DFT results

RbFeIrAs2 in I-4m2, No. 119; LDA (remark: doubtful); energy of mixing from RbIr2As2 and RbFe2As2 in the I4/mmm structure 6.743 meV/atom